Computed values

We ran optB88-vdW//rev-vdW-DF2 on an adlayer of atomic Mo on Si-terminated hexagonal MoSi2(10-11) (1.07 nm² cell) (remark: not checked against measurements; the surface itself rearranges; at best metastable in rev-vdW-DF2; may be far too high, as forms that rebuild the surface were set aside) and found that its mean formation energy per adsorbate (19.7 per nm², against Mo(s)) is 0.62 eV.
When a layer of N,N'-dimethylacetamidinate adsorbed on Ni(111) (1.32 nm² cell, Me-amd: N,N'-dimethylacetamidinate) is calculated with rev-vdW-DF2 (remark: not checked against measurements; a forced packing, past saturation), the mean formation energy per adsorbate (4.5 per nm², against CH4(g), NH3(g) and H2(g)) is 4.34 eV.
We ran r²SCAN+rVV10//rev-vdW-DF2 on an adlayer of Al(CH3) on Mo(110) (1.12 nm² cell) (remark: not checked against measurements; lies above a mixture of thinner and denser layers in rev-vdW-DF2) and found that its mean formation energy per adsorbate (5.3 per nm², against Al(s), CH4(g) and H2(g)) is -0.90 eV.
We ran r²SCAN+rVV10//rev-vdW-DF2 on an adlayer of CH3C on Rh(111) (1.01 nm² cell) (remark: the slab's lower magnetic state isn't used) and found that its mean formation energy per adsorbate (1.0 per nm², against CH4(g) and H2(g)) is 0.91 eV, its mean formation energy per adsorbate (4.0 per nm², against CH4(g) and H2(g)) is 0.97 eV, its mean formation energy per adsorbate (5.0 per nm², against CH4(g) and H2(g)) is 0.99 eV, its mean formation energy per adsorbate (6.0 per nm², against CH4(g) and H2(g)) is 1.01 eV, its mean formation energy per adsorbate (7.0 per nm², against CH4(g) and H2(g)) is 1.05 eV and its mean formation energy per adsorbate (7.9 per nm², against CH4(g) and H2(g)) is 1.10 eV.
We ran rev-vdW-DF2 on atomic fluorine adsorbed as a layer on Si-terminated Mo$_{5}$Si$_{3}$(110) (surface cell area 1.01 nm²) (remark: not checked against measurements; the surface itself rearranges; may be far too high, as forms that rebuild the surface were set aside) and found that its mean formation energy per adsorbate (16.9 per nm², against F2(g)) is -3.50 eV.
When an adlayer of atomic I on Ru/Si-terminated CsCl-type RuSi(110) (surface cell area 0.97 nm²) is calculated with optB88-vdW//rev-vdW-DF2 (remark: not checked against measurements), the mean formation energy per adsorbate (1.0 per nm², against I2(g)) is -1.57 eV, the mean formation energy per adsorbate (2.1 per nm², against I2(g)) is -1.62 eV, the mean formation energy per adsorbate (3.1 per nm², against I2(g)) is -1.60 eV, the mean formation energy per adsorbate (4.1 per nm², against I2(g)) is -1.62 eV, the mean formation energy per adsorbate (5.1 per nm², against I2(g)) is -1.46 eV and the mean formation energy per adsorbate (6.2 per nm², against I2(g)) is -1.37 eV.
When an adlayer of atomic Al on Al-terminated γ-TiAl(110) (surface cell area 1.37 nm²) is calculated with r²SCAN+rVV10//rev-vdW-DF2 (remark: not checked against measurements; the slab's lower magnetic state isn't used), the mean formation energy per adsorbate (0.7 per nm², against Al(s)) is 0.30 eV, the mean formation energy per adsorbate (8.8 per nm², against Al(s)) is -0.11 eV, the mean formation energy per adsorbate (11.0 per nm², against Al(s)) is -0.13 eV and the mean formation energy per adsorbate (17.5 per nm², against Al(s)) is -0.12 eV.
When atomic fluorine adsorbed as a layer on Si-terminated CoSi$_{2}$(111) (surface cell area 1.12 nm²) is calculated with rev-vdW-DF2 (remark: not checked against measurements; the surface itself rearranges), the mean formation energy per adsorbate (13.5 per nm², against F2(g)) is -3.77 eV.
We ran optB88-vdW//rev-vdW-DF2 on CH$_{3}$O/Al$_{3}$Ta(110) adlayer system with Al termination (surface cell area 1.4 nm²) (remark: not checked against measurements; the surface itself rearranges; may be far too high, as forms that rebuild the surface were set aside) and found that its mean formation energy per adsorbate (11.5 per nm², against CH4(g), H2O(g) and H2(g)) is -0.17 eV and its mean formation energy per adsorbate (12.9 per nm², against CH4(g), H2O(g) and H2(g)) is -0.02 eV.
When an adlayer of atomic C on Ni/Si-terminated NiSi(111) (1.16 nm² cell) is calculated with r²SCAN+rVV10//rev-vdW-DF2 (remark: not checked against measurements; lies above a mixture of thinner and denser layers in rev-vdW-DF2), the mean formation energy per adsorbate (3.5 per nm², against CH4(g) and H2(g)) is 2.16 eV.
When BH on Co(0001) (surface cell area 0.85 nm²) is calculated with r²SCAN+rVV10//rev-vdW-DF2 (remark: not checked against measurements; its magnetic state may differ from rev-vdW-DF2's), the mean formation energy per adsorbate (7.1 per nm², against BH3(g) and H2(g)) is -1.47 eV, the mean formation energy per adsorbate (11.8 per nm², against BH3(g) and H2(g)) is -1.34 eV, the mean formation energy per adsorbate (14.1 per nm², against BH3(g) and H2(g)) is -1.35 eV, the mean formation energy per adsorbate (18.8 per nm², against BH3(g) and H2(g)) is -1.20 eV, the mean formation energy per adsorbate (21.2 per nm², against BH3(g) and H2(g)) is -1.15 eV and the mean formation energy per adsorbate (23.5 per nm², against BH3(g) and H2(g)) is -1.12 eV.
We ran optB88-vdW//rev-vdW-DF2 on H adatom overlayer on Si/Ti-terminated Ti$_{5}$Si$_{3}$(0001) (surface cell area 1.44 nm²) (remark: not checked against measurements; lies above a mixture of thinner and denser layers in rev-vdW-DF2; its magnetic state may differ from rev-vdW-DF2's; the program warned about an electronic state) and found that its mean formation energy per adsorbate (10.4 per nm², against H2(g)) is -0.47 eV and its mean formation energy per adsorbate (16.7 per nm², against H2(g)) is -0.32 eV.
When an adlayer of atomic N on Al/Ni-terminated NiAl(110) (0.94 nm² cell) is calculated with r²SCAN+rVV10//rev-vdW-DF2 (remark: not checked against measurements; lies above a mixture of thinner and denser layers in rev-vdW-DF2), the mean formation energy per adsorbate (4.3 per nm², against N2(g)) is -0.19 eV.
When atomic bromine adsorbed as a layer on Al-terminated Al$_{3}$Ti(110) (surface cell area 1.4 nm²) is calculated with rev-vdW-DF2 (remark: not checked against measurements), the mean formation energy per adsorbate (0.7 per nm², against Br2(g)) is -1.98 eV, the mean formation energy per adsorbate (2.9 per nm², against Br2(g)) is -1.99 eV and the mean formation energy per adsorbate (4.3 per nm², against Br2(g)) is -1.99 eV.
When an adlayer of MeCp on Si-terminated HfSi(210) (axes b < c < a) (1.07 nm² cell) is calculated with optB88-vdW//rev-vdW-DF2 (remark: not checked against measurements), the mean formation energy per adsorbate (0.9 per nm², against CH4(g) and H2(g)) is 4.77 eV, the mean formation energy per adsorbate (1.9 per nm², against CH4(g) and H2(g)) is 4.78 eV, the mean formation energy per adsorbate (2.8 per nm², against CH4(g) and H2(g)) is 5.04 eV and the mean formation energy per adsorbate (3.7 per nm², against CH4(g) and H2(g)) is 5.41 eV.
When O-adatom-covered TiSi(210) (Si-terminated, axes b < c < a) (surface cell area 0.97 nm²) is calculated with optB88-vdW//rev-vdW-DF2 (remark: not checked against measurements), the mean formation energy per adsorbate (1.0 per nm², against O2(g)) is -4.11 eV, the mean formation energy per adsorbate (4.1 per nm², against O2(g)) is -4.08 eV, the mean formation energy per adsorbate (6.2 per nm², against O2(g)) is -4.01 eV and the mean formation energy per adsorbate (8.2 per nm², against O2(g)) is -3.95 eV.
We ran r²SCAN+rVV10//rev-vdW-DF2 on SiH on Ru(0001) (surface cell area 1.02 nm²) (remark: lies above a mixture of thinner and denser layers in rev-vdW-DF2) and found that its mean formation energy per adsorbate (3.9 per nm², against SiH4(g) and H2(g)) is -1.92 eV.
When CHC/NbSi$_{2}$(10-12) adlayer system with Si termination (surface cell area 1.53 nm²) is calculated with rev-vdW-DF2 (remark: not checked against measurements), the mean formation energy per adsorbate (0.7 per nm², against CH4(g) and H2(g)) is 2.11 eV, the mean formation energy per adsorbate (2.6 per nm², against CH4(g) and H2(g)) is 2.26 eV, the mean formation energy per adsorbate (3.3 per nm², against CH4(g) and H2(g)) is 2.32 eV and the mean formation energy per adsorbate (3.9 per nm², against CH4(g) and H2(g)) is 2.41 eV.
When an adlayer of atomic O on Si-terminated NiSi2(111) (1.15 nm² cell) is calculated with rev-vdW-DF2 (remark: not checked against measurements; the surface itself rearranges; at best metastable in rev-vdW-DF2; may be far too high, as forms that rebuild the surface were set aside), the mean formation energy per adsorbate (11.3 per nm², against O2(g)) is -3.05 eV and the mean formation energy per adsorbate (13.0 per nm², against O2(g)) is -2.60 eV.
We ran rev-vdW-DF2 on the CH adlayer on the Si-terminated C54 TiSi$_{2}$(111) surface (surface cell area 1.36 nm²) (remark: not checked against measurements) and found that its mean formation energy per adsorbate (0.7 per nm², against CH4(g) and H2(g)) is 1.10 eV, its mean formation energy per adsorbate (2.2 per nm², against CH4(g) and H2(g)) is 1.03 eV and its mean formation energy per adsorbate (4.4 per nm², against CH4(g) and H2(g)) is 1.00 eV.
We ran RPBE//rev-vdW-DF2 on atomic Ti adlayer on N/Ti-terminated TiN(100) (surface cell area 1.07 nm²) (remark: not checked against measurements; may include the slab's own magnetism) and found that its mean formation energy per adsorbate (14.0 per nm², against Ti(s)) is 0.31 eV.
We ran r²SCAN+rVV10//rev-vdW-DF2 on a layer of F adatoms on Si-terminated ZrSi$_{2}$(021) (lattice parameters c < a < b) (surface cell area 0.92 nm²) (remark: not checked against measurements; the surface itself rearranges) and found that its mean formation energy per adsorbate (6.6 per nm², against F2(g)) is -4.35 eV, its mean formation energy per adsorbate (10.9 per nm², against F2(g)) is -4.30 eV and its mean formation energy per adsorbate (13.1 per nm², against F2(g)) is -4.27 eV.
When OH/IrSi(011), Si-terminated (axes b < a < c) (surface cell area 1.57 nm²) is calculated with optB88-vdW//rev-vdW-DF2 (remark: not checked against measurements; the surface itself rearranges; lies above a mixture of thinner and denser layers in rev-vdW-DF2; the thin slab's top layer has slid), the mean formation energy per adsorbate (15.3 per nm², against H2O(g) and H2(g)) is -0.54 eV.
We ran RPBE//rev-vdW-DF2 on CN on Cu(111) (surface cell area 0.9 nm²) (remark: at best metastable in rev-vdW-DF2) and found that its mean formation energy per adsorbate (11.1 per nm², against CH4(g), NH3(g) and H2(g)) is 4.00 eV and its mean formation energy per adsorbate (13.3 per nm², against CH4(g), NH3(g) and H2(g)) is 4.45 eV.
We ran rev-vdW-DF2 on an adlayer of atomic H on Pt(111) (1.29 nm² cell) and found that its mean formation energy per adsorbate (14.8 per nm², against H2(g)) is -0.36 eV, its mean formation energy per adsorbate (17.1 per nm², against H2(g)) is -0.30 eV, its mean formation energy per adsorbate (21.8 per nm², against H2(g)) is -0.23 eV and its mean formation energy per adsorbate (23.3 per nm², against H2(g)) is -0.18 eV.
When NH$_{2}$/Mo$_{3}$Si(110) adlayer system with Si termination (surface cell area 1.35 nm²) is calculated with r²SCAN+rVV10//rev-vdW-DF2 (remark: not checked against measurements), the mean formation energy per adsorbate (0.7 per nm², against NH3(g) and H2(g)) is -0.90 eV, the mean formation energy per adsorbate (3.0 per nm², against NH3(g) and H2(g)) is -0.88 eV, the mean formation energy per adsorbate (4.4 per nm², against NH3(g) and H2(g)) is -0.81 eV, the mean formation energy per adsorbate (5.9 per nm², against NH3(g) and H2(g)) is -0.75 eV, the mean formation energy per adsorbate (8.9 per nm², against NH3(g) and H2(g)) is -0.60 eV and the mean formation energy per adsorbate (10.3 per nm², against NH3(g) and H2(g)) is -0.49 eV.
We ran RPBE//rev-vdW-DF2 on atomic Co adlayer on Al/Co-terminated CoAl(110) (surface cell area 0.91 nm²) (remark: not checked against measurements; lies above a mixture of thinner and denser layers in rev-vdW-DF2) and found that its mean formation energy per adsorbate (8.8 per nm², against Co(s)) is 0.48 eV and its mean formation energy per adsorbate (13.2 per nm², against Co(s)) is 0.36 eV.
We ran rev-vdW-DF2 on cyclopentadienyl on CoSi(100) with mixed Co–Si termination (surface cell area 1.17 nm²) (remark: not checked against measurements) and found that its mean formation energy per adsorbate (0.9 per nm², against CH4(g) and H2(g)) is 4.79 eV, its mean formation energy per adsorbate (1.7 per nm², against CH4(g) and H2(g)) is 4.81 eV, its mean formation energy per adsorbate (2.6 per nm², against CH4(g) and H2(g)) is 4.93 eV, its mean formation energy per adsorbate (3.4 per nm², against CH4(g) and H2(g)) is 5.09 eV, its mean formation energy per adsorbate (4.3 per nm², against CH4(g) and H2(g)) is 5.43 eV and its mean formation energy per adsorbate (5.1 per nm², against CH4(g) and H2(g)) is 5.91 eV.
When an adlayer of Me-amd on Ni-terminated δ-Ni2Si(100) (axes b < a < c) (1.57 nm² cell, Me-amd: N,N'-dimethylacetamidinate) is calculated with r²SCAN+rVV10//rev-vdW-DF2 (remark: not checked against measurements), the mean formation energy per adsorbate (0.6 per nm², against CH4(g), NH3(g) and H2(g)) is 3.25 eV, the mean formation energy per adsorbate (1.3 per nm², against CH4(g), NH3(g) and H2(g)) is 3.24 eV, the mean formation energy per adsorbate (1.9 per nm², against CH4(g), NH3(g) and H2(g)) is 3.25 eV, the mean formation energy per adsorbate (2.5 per nm², against CH4(g), NH3(g) and H2(g)) is 3.24 eV, the mean formation energy per adsorbate (3.2 per nm², against CH4(g), NH3(g) and H2(g)) is 3.34 eV and the mean formation energy per adsorbate (3.8 per nm², against CH4(g), NH3(g) and H2(g)) is 3.44 eV.
We ran r²SCAN+rVV10//rev-vdW-DF2 on Cp/Ir(211) (surface cell area 1.82 nm²) (remark: not checked against measurements; a forced packing, past saturation) and found that its mean formation energy per adsorbate (4.4 per nm², against CH4(g) and H2(g)) is 5.11 eV and its mean formation energy per adsorbate (4.9 per nm², against CH4(g) and H2(g)) is 5.55 eV.